Relaxed structures from a DFT study of Nb on Zn's site in MgZn3Se4 (P-43m)

They can include metastable forms and reference structures, such as a clean host or a free molecule. Learned potentials proposed many of the starting structures, and made any amorphous part.

A periodic cell (Mg6NbSe24Zn17, charge +3), relaxed in r2SCAN:
48
Lattice="-5.7376 -5.7376 5.7376 -5.7376 5.7376 5.7376 -5.7376 0 -11.4751" pbc="T T T"
Se -7.204 1.499 -7.233
Zn -8.489 -2.738 -5.854
Mg -5.658 -0.035 -5.69
Zn -8.724 2.998 -5.625
Se -7.187 -1.472 -4.265
Se -10.015 1.458 -4.274
Se -12.934 4.238 -4.272
Se -10.021 -4.229 -4.234
Se -12.945 -1.495 -4.237
Zn -8.475 0.117 -2.976
Nb -11.483 -2.856 -2.86
Zn -2.869 -0.026 -2.869
Zn -11.473 2.865 -2.872
Zn -5.728 2.863 -2.829
Se -7.182 -4.252 -1.482
Se -10.008 -1.493 -1.496
Se -4.256 -1.466 -1.465
Se -12.934 1.463 -1.466
Se -7.207 1.476 -1.451
Se -10.019 4.238 -1.465
Mg -5.734 -0.014 -0.015
Mg -0.083 -0.032 -0.045
Zn -8.603 2.86 0.023
Zn -8.483 -2.998 0.131
Mg -11.514 0.051 0.067
Se -10.015 -4.26 1.498
Se -12.935 -1.472 1.487
Se -7.206 -1.451 1.468
Se -9.989 1.458 1.468
Se -4.294 1.487 1.479
Se -7.222 4.27 1.465
Zn -2.979 -0.115 2.714
Zn -5.749 -2.875 2.826
Zn -8.606 -0.007 2.868
Zn -11.406 2.866 2.871
Zn -5.807 2.865 2.865
Zn -14.236 -0.115 3.025
Se -7.199 -4.259 4.239
Se -4.281 -1.474 4.253
Se -10.011 -1.448 4.268
Se -7.223 1.457 4.27
Se -4.295 4.267 4.266
Zn -8.737 -3 5.597
Mg -5.703 0.048 5.673
Zn -8.61 2.861 5.713
Mg -11.484 -0.013 5.755
Se -10.005 1.476 7.188
Zn -8.74 0.117 8.715

A periodic cell (Mg6NbSe24Zn17, charge +1, atomic moments summing to 1.5 μB), relaxed in r2SCAN with forces of up to 0.20 eV/Å left:
48
Lattice="-5.7376 -5.7376 5.7376 -5.7376 5.7376 5.7376 -5.7376 0 -11.4751" pbc="T T T"
Se -7.278 1.411 -7.154
Zn -8.555 -2.831 -5.785
Mg -5.704 -0.027 -5.708
Zn -8.66 2.906 -5.69
Se -9.942 -4.321 -4.317
Se -7.198 -1.477 -4.263
Se -10.016 1.462 -4.26
Nb -11.479 -2.859 -2.865
Zn -8.546 0.044 -2.903
Zn -2.869 -0.006 -2.87
Zn -11.477 2.871 -2.868
Zn -5.729 2.862 -2.868
Se -7.189 -4.271 -1.47
Se -4.263 -1.465 -1.468
Se -12.939 1.462 -1.477
Se -7.198 1.481 -1.467
Se -10.003 4.262 -1.474
Se -9.935 -1.418 -1.412
Mg -11.484 0.04 0.038
Mg -5.74 -0.006 -0.01
Zn -8.604 2.865 0.005
Zn -8.538 -2.911 0.051
Se -10 -4.264 1.47
Se -12.93 -1.479 1.462
Se -7.197 -1.459 1.479
Se -9.994 1.477 1.479
Se -4.287 1.466 1.47
Se -7.215 4.271 1.468
Zn -2.933 -0.054 2.827
Zn -5.748 -2.875 2.866
Zn -14.284 -0.051 2.909
Zn -8.607 -0.006 2.868
Zn -11.454 2.867 2.878
Zn -5.759 2.868 2.859
Se -7.214 -4.263 4.266
Se -10.019 -1.458 4.257
Se -4.287 -1.48 4.278
Se -7.219 1.478 4.258
Se -4.281 4.263 4.266
Zn -8.677 -2.911 5.684
Mg -11.476 -0.006 5.749
Mg -5.732 0.04 5.701
Zn -8.61 2.865 5.73
Mg -5.774 5.712 5.711
Se -7.281 -1.419 7.15
Se -10.016 1.482 7.203
Se -7.212 4.26 7.211
Zn -8.67 0.044 8.638

A periodic cell (Mg6NbSe24Zn17, charge -1, atomic moments summing to 2.5 μB), relaxed in r2SCAN with forces of up to 0.22 eV/Å left:
48
Lattice="-5.7376 -5.7376 5.7376 -5.7376 5.7376 5.7376 -5.7376 0 -11.4751" pbc="T T T"
Se -7.213 -1.468 -9.975
Zn -8.615 -0.002 -8.553
Se -7.213 1.516 -7.264
Se -9.985 -1.498 -7.174
Mg -5.757 0.047 -5.807
Zn -8.613 2.833 -5.773
Mg -11.48 -5.698 -5.657
Zn -8.568 -2.888 -5.71
Mg -11.411 -0.164 -5.545
Se -9.887 -4.32 -4.26
Se -7.151 -1.457 -4.287
Se -9.977 1.484 -4.246
Nb -11.506 -2.479 -3.198
Zn -8.584 -0.029 -2.881
Zn -2.861 -0.027 -2.866
Zn -5.755 2.849 -2.943
Zn -11.461 2.862 -2.871
Se -4.242 -1.495 -1.453
Se -12.913 1.442 -1.473
Se -7.176 1.477 -1.48
Se -9.99 4.265 -1.467
Se -9.843 -1.461 -1.38
Mg -11.414 -0.026 -0.016
Mg -5.758 -0.037 -0.009
Zn -8.594 2.859 -0.01
Zn -8.531 -2.913 0.05
Se -12.925 -1.49 1.408
Se -9.989 -4.31 1.46
Se -7.201 -1.458 1.518
Se -4.326 1.415 1.488
Se -9.979 1.471 1.479
Se -7.194 4.248 1.478
Zn -5.766 -2.833 2.928
Zn -14.273 -0.052 2.867
Zn -8.573 0.032 2.911
Zn -5.759 2.838 2.905
Zn -11.46 2.867 2.864
Se -10.074 -1.466 4.175
Se -7.232 -4.281 4.294
Se -12.889 1.442 4.28
Se -7.137 1.417 4.349
Se -4.336 4.274 4.317
Zn -8.8 -2.958 5.647
Mg -11.437 -0.024 5.762
Zn -8.567 2.836 5.758
Se -7.683 -1.272 6.966
Se -10.071 1.536 7.233
Zn -8.743 0.064 8.69

A periodic cell (Mg6NbSe24Zn17, charge -3, atomic moments summing to 1.4 μB), relaxed in r2SCAN:
48
Lattice="-5.7376 -5.7376 5.7376 -5.7376 5.7376 5.7376 -5.7376 0 -11.4751" pbc="T T T"
Se -7.235 1.49 -7.236
Zn -8.615 2.955 -5.811
Mg -11.422 -5.704 -5.731
Zn -8.598 -2.769 -5.668
Mg -5.799 0.043 -5.735
Mg -11.41 -0.062 -5.559
Se -10.022 1.692 -4.298
Se -9.956 -4.267 -4.243
Se -7.188 -1.395 -4.193
Se -4.288 1.424 -4.208
Zn -9.576 -0.734 -3.618
Nb -11.53 -2.391 -2.975
Zn -5.734 -2.863 -2.878
Zn -2.866 -0.065 -2.863
Zn -11.472 3 -2.871
Zn -5.833 2.858 -2.844
Zn -13.388 -0.736 -2.095
Se -7.277 1.459 -1.538
Se -4.277 -1.468 -1.442
Se -12.904 1.684 -1.421
Se -9.986 4.345 -1.413
Se -9.782 -1.46 -1.181
Mg -11.487 -0.009 -0.127
Mg -5.845 0.033 -0.07
Zn -8.552 2.831 -0.041
Zn -8.52 -2.966 0.143
Se -1.492 -1.388 1.429
Se -4.331 1.434 1.435
Se -7.188 4.276 1.448
Se -12.929 -1.425 1.458
Se -7.175 -1.445 1.532
Se -10.014 1.483 1.456
Zn -5.654 -2.874 2.817
Zn -14.308 -0.009 2.891
Zn -2.893 0.012 2.878
Zn -8.59 0.06 2.886
Zn -5.74 2.874 2.882
Se -7.185 -4.304 4.217
Se -10.057 -1.45 4.188
Se -4.282 -1.438 4.26
Se -12.882 1.44 4.309
Se -7.159 1.473 4.308
Zn -8.729 -2.984 5.586
Mg -11.361 0.037 5.807
Zn -8.641 2.825 5.778
Se -7.564 -1.356 6.871
Se -9.933 1.464 7.276
Se -10.032 -1.399 9.945

A periodic cell (Mg6NbSe24Zn17, charge -3, atomic moments summing to 2.5 μB), relaxed in r2SCAN with forces of up to 0.14 eV/Å left:
48
Lattice="-5.7376 -5.7376 5.7376 -5.7376 5.7376 5.7376 -5.7376 0 -11.4751" pbc="T T T"
Zn -8.62 0.045 -8.585
Se -9.969 -1.457 -7.201
Se -7.241 1.525 -7.223
Zn -8.615 2.967 -5.802
Mg -11.439 -5.677 -5.702
Zn -8.592 -2.846 -5.678
Mg -5.794 0.066 -5.749
Mg -11.359 -0.108 -5.499
Se -9.993 1.704 -4.309
Se -9.986 -4.241 -4.233
Se -7.156 -1.451 -4.247
Se -4.289 1.408 -4.185
Zn -9.511 -0.756 -3.594
Zn -5.736 -2.87 -2.851
Nb -11.528 -2.32 -2.923
Zn -5.863 2.858 -2.876
Zn -11.439 2.985 -2.884
Zn -2.874 -0.084 -2.85
Zn -13.733 -0.448 -2.529
Se -7.277 1.46 -1.535
Se -7.151 -4.288 -1.401
Se -4.273 -1.49 -1.409
Se -12.854 1.583 -1.436
Se -9.985 4.353 -1.425
Se -9.725 -1.453 -1.124
Mg -11.405 0 -0.057
Mg -5.864 0.015 -0.062
Zn -8.549 2.848 -0.05
Zn -8.509 -2.958 0.207
Se -12.935 -1.392 1.425
Se -4.359 1.419 1.44
Se -1.484 -1.397 1.46
Se -9.969 1.506 1.495
Se -7.188 4.267 1.457
Se -7.132 -1.458 1.584
Zn -5.632 -2.884 2.869
Zn -14.317 0.037 2.861
Zn -8.56 0.049 2.912
Zn -5.747 2.862 2.885
Se -10.105 -1.438 4.145
Se -7.205 -4.313 4.22
Se -7.129 1.457 4.346
Zn -8.836 -3.017 5.522
Mg -11.372 0.024 5.805
Zn -8.613 2.82 5.801
Se -7.571 -1.456 6.777
Se -9.919 1.436 7.295
Se -10.038 -1.397 9.962

A periodic cell (Mg6NbSe24Zn17, charge -2, atomic moments summing to 2 μB), relaxed in r2SCAN with forces of up to 0.21 eV/Å left:
48
Lattice="-5.7376 -5.7376 5.7376 -5.7376 5.7376 5.7376 -5.7376 0 -11.4751" pbc="T T T"
Se -7.367 1.444 -7.177
Mg -5.763 0.059 -5.814
Mg -11.457 -5.652 -5.706
Zn -8.644 -2.765 -5.677
Zn -8.767 2.813 -5.683
Se -7.166 -1.39 -4.257
Se -10.004 -4.195 -4.217
Se -10.134 1.401 -4.187
Zn -2.857 -0.049 -2.931
Zn -8.545 0.05 -2.863
Zn -11.556 2.929 -2.833
Nb -11.549 -2.48 -2.64
Zn -13.517 -0.813 -2.09
Se -4.283 -1.461 -1.515
Se -7.168 1.534 -1.49
Se -10.007 4.319 -1.497
Se -13.013 1.67 -1.402
Se -9.635 -1.365 -1.221
Mg -11.636 -0.151 -0.248
Mg -5.771 -0.018 -0.038
Zn -8.656 2.863 -0.037
Zn -8.402 -2.952 0.096
Se -10.095 1.425 1.348
Se -9.991 -4.276 1.433
Se -1.495 -1.422 1.427
Se -4.31 1.455 1.407
Se -7.205 4.254 1.393
Se -13.025 -1.5 1.464
Se -7.135 -1.448 1.545
Zn -5.636 -2.909 2.83
Zn -11.485 -2.83 2.784
Zn -14.33 0.046 2.838
Zn -8.649 0.054 2.791
Zn -11.451 2.857 2.804
Zn -5.746 2.869 2.834
Zn -2.932 -0.029 2.855
Se -7.2 -4.324 4.17
Se -10.05 -1.44 4.155
Se -7.274 1.525 4.213
Se -4.331 -1.42 4.296
Se -12.857 1.438 4.255
Se -4.368 4.245 4.313
Zn -8.69 -2.951 5.538
Mg -5.877 0.01 5.708
Mg -11.367 0.03 5.774
Zn -8.694 2.858 5.768
Se -7.414 -1.52 6.922
Se -9.933 1.438 7.252

A periodic cell (Mg6NbSe24Zn17, atomic moments summing to 2.1 μB), relaxed in r2SCAN with forces of up to 0.22 eV/Å left:
48
Lattice="-5.7376 -5.7376 5.7376 -5.7376 5.7376 5.7376 -5.7376 0 -11.4751" pbc="T T T"
Se -7.221 -1.459 -9.99
Se -10.03 -1.5 -7.159
Se -7.385 1.411 -7.133
Zn -8.506 -2.854 -5.774
Mg -5.727 0.027 -5.765
Mg -11.49 -5.71 -5.71
Zn -8.71 2.878 -5.698
Se -9.828 -4.328 -4.342
Se -7.158 -1.451 -4.281
Se -10.035 1.442 -4.233
Nb -11.477 -2.899 -2.872
Zn -8.525 0.034 -2.884
Zn -2.869 -0.003 -2.869
Zn -11.476 2.871 -2.869
Se -7.16 -4.279 -1.473
Se -4.262 -1.468 -1.469
Se -12.919 1.446 -1.502
Se -7.175 1.507 -1.473
Se -9.994 4.279 -1.484
Se -9.849 -1.422 -1.427
Zn -8.52 -2.891 0.027
Mg -11.453 -0.015 -0.027
Mg -5.752 -0.009 -0.015
Zn -8.609 2.869 -0.007
Se -12.924 -1.502 1.423
Se -9.983 -4.265 1.452
Se -7.191 -1.455 1.496
Se -10.002 1.468 1.457
Se -4.316 1.458 1.472
Se -7.215 4.268 1.47
Zn -11.459 -2.868 2.838
Zn -5.757 -2.864 2.898
Zn -14.254 -0.05 2.875
Zn -8.609 0.01 2.869
Zn -2.959 -0.05 2.864
Zn -11.455 2.87 2.86
Zn -5.757 2.87 2.877
Se -10.029 -1.454 4.24
Se -7.233 -4.262 4.286
Se -7.212 1.469 4.279
Se -4.318 4.286 4.284
Zn -8.698 -2.887 5.709
Zn -8.604 2.871 5.742
Mg -11.463 -0.008 5.755
Mg -5.765 -0.015 5.765
Se -7.372 -1.419 7.164
Se -10.04 1.509 7.21
Zn -8.69 0.038 8.623

A periodic cell (Mg6NbSe24Zn17, charge +2, atomic moments summing to 0.8 μB), relaxed in r2SCAN with forces of up to 0.16 eV/Å left:
48
Lattice="-5.7376 -5.7376 5.7376 -5.7376 5.7376 5.7376 -5.7376 0 -11.4751" pbc="T T T"
Se -7.266 1.468 -7.221
Zn -8.519 -2.789 -5.822
Mg -5.683 -0.02 -5.721
Zn -8.688 2.944 -5.662
Se -9.944 -4.263 -4.262
Se -7.185 -1.467 -4.279
Se -10.019 1.453 -4.275
Se -12.933 4.246 -4.276
Nb -11.474 -2.856 -2.869
Zn -2.868 -0.028 -2.873
Zn -8.512 0.077 -2.947
Zn -11.47 2.866 -2.875
Zn -5.728 2.86 -2.847
Se -7.185 -4.267 -1.473
Se -9.94 -1.475 -1.483
Se -4.262 -1.474 -1.474
Se -12.926 1.458 -1.472
Se -7.205 1.473 -1.464
Se -10.011 4.247 -1.472
Mg -11.487 0.026 0.037
Mg -5.739 -0.018 -0.019
Mg -0.049 -0.018 -0.025
Zn -8.602 2.862 0.012
Zn -8.525 -2.963 0.091
Se -10.014 -4.273 1.485
Se -12.931 -1.477 1.47
Se -7.207 -1.462 1.468
Se -9.993 1.46 1.464
Se -4.286 1.467 1.466
Se -7.211 4.259 1.469
Zn -5.746 -2.878 2.839
Zn -2.941 -0.088 2.766
Zn -8.605 -0.006 2.865
Zn -11.439 2.862 2.868
Zn -5.769 2.858 2.864
Zn -14.269 -0.08 2.961
Se -7.197 -4.272 4.245
Se -10.007 -1.461 4.262
Se -4.28 -1.481 4.259
Se -7.216 1.459 4.268
Se -4.286 4.27 4.273
Zn -8.689 -2.967 5.636
Mg -5.721 0.022 5.693
Zn -8.609 2.863 5.716
Mg -11.474 -0.017 5.752
Se -7.272 -1.478 7.213
Se -10.005 1.476 7.193
Zn -8.695 0.077 8.674

A periodic cell (Mg6NbSe24Zn17, atomic moments summing to 2.1 μB), relaxed in r2SCAN with forces of up to 0.23 eV/Å left:
48
Lattice="-5.7376 -5.7376 5.7376 -5.7376 5.7376 5.7376 -5.7376 0 -11.4751" pbc="T T T"
Se -7.448 1.274 -7.006
Zn -8.518 -2.869 -5.809
Mg -11.435 0.006 -5.762
Mg -5.691 -0.044 -5.709
Zn -8.691 2.925 -5.676
Se -9.89 -4.275 -4.363
Se -7.16 -1.501 -4.274
Se -12.923 4.283 -4.287
Se -10.017 1.463 -4.244
Zn -8.52 0.028 -2.91
Zn -2.859 -0.006 -2.896
Zn -11.464 2.874 -2.88
Nb -11.58 -3.041 -2.744
Se -4.25 -1.479 -1.504
Se -9.891 -1.425 -1.503
Se -12.903 1.446 -1.525
Se -7.149 1.509 -1.507
Se -9.973 4.293 -1.513
Mg -11.421 -0.002 -0.058
Zn -8.536 -2.855 -0.034
Mg -5.711 0.007 -0.045
Zn -8.568 2.894 -0.044
Se -9.962 -4.253 1.424
Se -12.893 -1.467 1.418
Se -7.169 -1.452 1.441
Se -9.959 1.473 1.414
Se -4.26 1.48 1.435
Se -7.184 4.276 1.449
Zn -11.422 -2.852 2.822
Zn -5.742 -2.885 2.841
Zn -2.949 -0.07 2.812
Zn -14.275 -0.007 2.82
Zn -8.568 0.021 2.83
Zn -11.433 2.828 2.839
Zn -5.73 2.862 2.848
Se -7.205 -4.273 4.24
Se -9.972 -1.445 4.223
Se -12.898 1.452 4.249
Se -4.283 -1.521 4.254
Se -7.183 1.474 4.255
Mg -5.718 -5.714 5.715
Zn -8.601 -2.853 5.691
Mg -11.44 -0.009 5.718
Zn -8.581 2.883 5.714
Se -7.221 -1.432 7.143
Se -9.993 1.485 7.173
Zn -8.616 0.006 8.568
Se -10.01 -1.459 9.98

A periodic cell (Mg6NbSe24Zn17, charge -1, atomic moments summing to 2.5 μB), relaxed in r2SCAN with forces of up to 0.14 eV/Å left:
48
Lattice="-5.7376 -5.7376 5.7376 -5.7376 5.7376 5.7376 -5.7376 0 -11.4751" pbc="T T T"
Se -10.01 -1.482 -7.157
Se -7.316 1.441 -7.229
Mg -5.731 0.049 -5.838
Zn -8.666 2.837 -5.771
Mg -11.449 -5.683 -5.688
Zn -8.578 -2.91 -5.72
Se -7.132 -1.455 -4.329
Se -10.044 1.432 -4.267
Se -9.993 -4.217 -4.239
Zn -2.866 -0.016 -2.896
Zn -8.466 0.058 -2.944
Zn -11.481 2.873 -2.887
Nb -11.468 -2.458 -2.571
Se -4.265 -1.471 -1.484
Se -12.958 1.497 -1.515
Se -7.136 1.541 -1.51
Se -9.988 4.287 -1.524
Se -9.554 -1.3 -1.265
Mg -11.537 -0.168 -0.214
Mg -5.764 -0.012 -0.031
Zn -8.641 2.852 -0.047
Zn -8.401 -2.934 0.078
Se -9.97 -4.277 1.419
Se -12.977 -1.5 1.417
Se -10.081 1.425 1.357
Se -4.301 1.455 1.432
Se -7.223 4.258 1.425
Se -1.481 -1.458 1.453
Se -7.13 -1.452 1.554
Zn -11.456 -2.833 2.772
Zn -14.32 0.027 2.795
Zn -8.634 0.056 2.807
Zn -11.43 2.869 2.81
Zn -5.744 2.871 2.84
Zn -5.708 -2.878 2.931
Zn -2.921 -0.02 2.865
Se -10.023 -1.448 4.176
Se -12.87 1.443 4.227
Se -7.225 1.49 4.238
Se -7.216 -4.3 4.259
Se -4.324 4.277 4.265
Zn -8.68 -2.891 5.643
Mg -11.444 -0.019 5.724
Mg -5.804 -0.021 5.727
Zn -8.615 2.863 5.745
Se -7.377 -1.456 7.083
Se -10.032 1.482 7.214
Zn -8.612 -0.035 8.605

A periodic cell (Mg6NbSe24Zn17, charge -1, atomic moments summing to 2.6 μB), relaxed in r2SCAN with forces of up to 0.22 eV/Å left:
48
Lattice="-5.7376 -5.7376 5.7376 -5.7376 5.7376 5.7376 -5.7376 0 -11.4751" pbc="T T T"
Se -10.009 -1.471 -7.195
Se -7.326 1.457 -7.191
Mg -5.754 0.042 -5.8
Mg -11.458 -5.663 -5.678
Zn -8.641 -2.842 -5.67
Zn -8.72 2.805 -5.711
Se -7.167 -1.435 -4.272
Se -10.042 -4.176 -4.18
Se -10.087 1.398 -4.212
Zn -2.88 -0.071 -2.889
Zn -8.528 0.03 -2.864
Zn -11.51 2.896 -2.853
Nb -11.622 -2.391 -2.664
Zn -13.981 -0.331 -2.622
Se -4.276 -1.491 -1.455
Se -7.167 1.518 -1.482
Se -10.008 4.29 -1.493
Se -12.951 1.554 -1.406
Se -9.676 -1.357 -1.217
Mg -11.527 -0.077 -0.088
Mg -5.769 -0.021 -0.012
Zn -8.638 2.859 -0.027
Zn -8.431 -2.953 0.106
Se -13.021 -1.484 1.432
Se -10.043 1.454 1.424
Se -4.304 1.461 1.432
Se -7.212 4.261 1.414
Se -9.994 -4.295 1.453
Se -1.477 -1.458 1.451
Se -7.12 -1.485 1.555
Zn -11.504 -2.851 2.774
Zn -14.347 0.045 2.841
Zn -8.613 0.008 2.824
Zn -5.749 2.886 2.836
Zn -5.645 -2.947 2.867
Zn -2.903 -0.019 2.851
Zn -11.46 2.863 2.854
Se -7.208 -4.332 4.21
Se -10.072 -1.452 4.157
Se -7.243 1.512 4.22
Se -12.878 1.433 4.271
Se -4.33 4.258 4.309
Zn -8.74 -2.965 5.536
Mg -5.785 0.022 5.655
Mg -11.392 0.012 5.773
Zn -8.648 2.821 5.79
Se -7.414 -1.462 6.868
Se -9.906 1.377 7.293

A periodic cell (Mg6NbSe24Zn17, charge -1, atomic moments summing to 2.5 μB), relaxed in r2SCAN with forces of up to 0.17 eV/Å left:
48
Lattice="-5.7376 -5.7376 5.7376 -5.7376 5.7376 5.7376 -5.7376 0 -11.4751" pbc="T T T"
Se -7.216 -1.435 -9.972
Se -9.995 -1.493 -7.169
Se -7.374 1.461 -7.109
Zn -8.488 -2.881 -5.793
Mg -5.734 0.069 -5.796
Mg -11.482 -5.663 -5.674
Mg -11.499 -0.067 -5.692
Zn -8.726 2.856 -5.685
Se -9.832 -4.278 -4.365
Se -7.14 -1.451 -4.299
Se -10.048 1.411 -4.215
Nb -11.477 -2.819 -2.887
Zn -8.556 -0.038 -2.865
Zn -2.87 -0.019 -2.868
Zn -11.475 2.863 -2.87
Se -7.157 -4.275 -1.455
Se -4.262 -1.478 -1.458
Se -12.904 1.411 -1.527
Se -7.185 1.491 -1.483
Se -9.997 4.299 -1.499
Se -9.801 -1.46 -1.335
Mg -11.448 -0.058 -0.038
Mg -5.763 -0.013 -0.008
Zn -8.619 2.875 -0.033
Zn -8.485 -2.892 0.09
Se -12.955 -1.492 1.429
Se -10.011 1.477 1.443
Se -9.979 -4.282 1.467
Se -4.323 1.459 1.459
Se -7.216 4.259 1.461
Se -7.158 -1.444 1.554
Zn -11.49 -2.874 2.807
Zn -14.282 0.013 2.843
Zn -5.727 -2.872 2.929
Zn -8.608 0.047 2.873
Zn -2.927 0.018 2.899
Zn -11.465 2.868 2.857
Zn -5.749 2.868 2.883
Se -10.066 -1.443 4.186
Se -7.238 -4.277 4.273
Se -7.198 1.475 4.3
Se -4.34 4.289 4.303
Zn -8.742 -2.893 5.648
Mg -11.456 -0.01 5.751
Zn -8.588 2.881 5.768
Se -7.427 -1.453 7.061
Se -10.03 1.496 7.218
Zn -8.667 -0.034 8.597

A periodic cell (Mg12NbSe48Zn35, charge +3), relaxed in r2SCAN:
96
Lattice="5.7376 11.4751 5.7376 5.7376 5.7376 -11.4751 -5.7376 11.4751 -5.7376" pbc="T T T"
Se 1.475 18.724 -15.712
Zn 2.995 17.075 -14.188
Se 4.255 12.937 -12.939
Se 1.451 15.711 -12.932
Zn 2.889 14.34 -11.448
Mg 0.048 17.168 -11.427
Zn 3.004 19.946 -11.321
Se 4.27 9.976 -9.967
Se 1.45 12.947 -10.018
Se 7.194 12.982 -10.01
Se -1.491 15.755 -10.02
Se 4.274 15.755 -10.013
Se 1.453 18.676 -9.98
Se 4.276 21.506 -10.005
Nb 5.737 8.607 -8.605
Zn -0.007 14.379 -8.616
Zn 5.746 14.401 -8.595
Zn 2.88 17.192 -8.593
Zn 0.013 20.088 -8.553
Zn 5.734 20.067 -8.615
Zn 2.851 22.95 -8.6
Zn 5.737 25.77 -8.607
Zn 2.739 11.638 -8.454
Se 4.262 7.245 -7.237
Se 1.445 10.005 -7.211
Se 7.205 9.982 -7.249
Se -1.472 12.947 -7.224
Se 4.285 12.987 -7.195
Se 1.467 15.74 -7.21
Se 7.221 15.768 -7.205
Se 4.263 18.688 -7.221
Se 1.478 21.486 -7.2
Se 7.2 21.502 -7.222
Se 4.266 24.409 -7.216
Zn -2.739 14.506 -5.884
Zn 8.465 19.934 -5.905
Zn 8.59 14.344 -5.755
Mg 5.71 17.21 -5.758
Zn 2.878 25.8 -5.755
Mg -0.02 11.495 -5.723
Mg 5.683 11.528 -5.689
Zn 2.858 14.379 -5.709
Mg 0.035 17.236 -5.742
Zn 2.868 20.075 -5.744
Mg 5.715 22.939 -5.74
Zn 2.743 8.758 -5.582
Se 1.452 7.202 -4.269
Se -1.474 9.998 -4.273
Se 1.48 12.935 -4.277
Se 7.217 12.944 -4.282
Se -1.438 15.741 -4.26
Se 10.027 15.72 -4.277
Se 4.272 15.755 -4.264
Se 1.473 18.7 -4.259
Se 7.181 18.699 -4.266
Se 4.251 21.492 -4.274
Se 4.29 10.015 -4.235
Zn 8.47 17.066 -3.021
Zn -2.723 17.377 -3.012
Zn 2.894 5.771 -2.87
Zn 0.072 14.348 -2.869
Zn 5.726 14.341 -2.885
Zn 2.864 17.222 -2.879
Zn 0.024 20.109 -2.864
Zn 5.671 20.095 -2.874
Zn 2.849 22.961 -2.892
Zn -0.001 8.616 -2.844
Zn 2.88 11.506 -2.839
Se 1.453 4.286 -1.506
Se 4.271 7.21 -1.456
Se 1.479 10.011 -1.479
Se -1.442 12.957 -1.474
Se 4.287 12.953 -1.466
Se 1.491 15.746 -1.471
Se 7.203 15.737 -1.466
Se -1.448 18.695 -1.451
Se 4.259 18.689 -1.471
Se 1.488 21.502 -1.455
Mg 0.056 5.794 -0.046
Zn 2.888 8.64 -0.007
Mg 0.037 11.471 0.013
Mg 5.742 11.473 -0.002
Zn 2.878 14.336 -0.009
Mg 0.027 17.2 -0.011
Mg 5.722 17.219 -0.022
Zn 2.854 20.063 -0.005
Se 4.272 15.749 1.45
Se 4.283 10.006 1.472
Se 1.48 12.956 1.47
Se 7.211 12.952 1.451
Se 1.471 18.675 1.466
Zn 2.874 11.468 2.837
Zn 5.74 14.351 2.809
Zn 2.882 17.205 2.839
Se 4.294 12.948 4.235
Mg 5.687 11.435 5.687

A periodic cell (Mg12NbSe48Zn35, charge +1, atomic moments summing to 1.5 μB), relaxed in r2SCAN with forces of up to 0.12 eV/Å left:
96
Lattice="5.7376 11.4751 5.7376 5.7376 5.7376 -11.4751 -5.7376 11.4751 -5.7376" pbc="T T T"
Se 4.258 12.948 -12.95
Se 1.464 15.744 -12.946
Zn 2.869 14.347 -11.475
Mg 0.025 17.169 -11.422
Zn 2.927 20.044 -11.413
Se 4.214 10.046 -10.043
Se 1.458 12.953 -10.014
Se -1.484 15.733 -9.994
Se 4.267 15.745 -10.013
Se 1.471 18.682 -9.993
Se 4.281 21.491 -9.993
Nb 5.747 8.607 -8.597
Zn 2.814 11.531 -8.565
Zn -0.001 14.346 -8.601
Zn 5.733 14.357 -8.611
Zn 2.876 17.2 -8.603
Zn -0.001 20.076 -8.586
Zn 5.734 20.065 -8.604
Zn 2.864 22.948 -8.599
Zn 5.732 25.806 -8.606
Se 4.205 7.158 -7.152
Se 1.46 10.005 -7.204
Se 7.271 10.058 -7.158
Se -1.462 12.932 -7.216
Se 4.272 12.955 -7.204
Se 1.471 15.738 -7.21
Se 7.202 15.747 -7.209
Se 4.266 18.676 -7.208
Se 1.469 21.478 -7.206
Se 7.196 21.489 -7.216
Se 4.266 24.419 -7.203
Zn -2.806 14.386 -5.793
Zn 8.549 20.041 -5.792
Zn 2.812 8.646 -5.673
Mg 0.005 11.483 -5.732
Mg 5.713 11.519 -5.691
Zn 2.862 14.347 -5.732
Zn 8.594 14.348 -5.748
Mg 0.014 17.215 -5.746
Mg 5.726 17.203 -5.742
Zn 2.866 20.072 -5.744
Mg 5.728 22.946 -5.736
Se 1.454 7.197 -4.256
Se -1.457 9.996 -4.284
Se 4.272 10.006 -4.255
Se -4.198 12.896 -4.315
Se 1.474 12.942 -4.268
Se 7.214 12.957 -4.258
Se -1.449 15.746 -4.268
Se 4.266 15.739 -4.268
Se 10.005 15.741 -4.27
Se 1.47 18.678 -4.272
Se 7.189 18.682 -4.27
Se 4.263 21.476 -4.274
Zn 2.869 5.738 -2.861
Zn -0.002 8.611 -2.864
Zn 2.86 11.474 -2.859
Zn 0.021 14.342 -2.866
Zn 5.719 14.338 -2.863
Zn 2.863 17.206 -2.875
Zn 8.544 17.158 -2.904
Zn -2.805 17.272 -2.908
Zn 0.006 20.079 -2.886
Zn 5.714 20.082 -2.866
Zn 2.864 22.944 -2.882
Zn -2.799 11.421 -2.827
Se 1.463 4.267 -1.473
Se 4.267 7.2 -1.463
Se 1.468 10.002 -1.471
Se -1.449 12.944 -1.459
Se 4.266 12.935 -1.467
Se 1.474 15.742 -1.471
Se 7.191 15.732 -1.456
Se -1.452 18.693 -1.459
Se 4.265 18.674 -1.473
Se 1.48 21.471 -1.48
Mg 0.027 5.782 -0.035
Zn 2.875 8.613 -0.009
Mg 0.015 11.466 0.008
Mg 5.735 11.467 -0.002
Zn 2.866 14.335 -0.008
Zn 8.599 14.331 0.005
Mg 0.014 17.208 -0.001
Mg 5.725 17.211 0.003
Zn 2.869 20.068 -0.007
Se 1.473 7.219 1.469
Se 4.27 10.003 1.467
Se 1.469 12.945 1.469
Se 7.198 12.938 1.468
Se 4.264 15.737 1.464
Se 1.469 18.683 1.469
Zn 2.862 11.464 2.856
Zn 5.733 14.342 2.854
Zn 2.869 17.206 2.857
Se 4.267 12.939 4.259
Mg 5.715 11.433 5.693
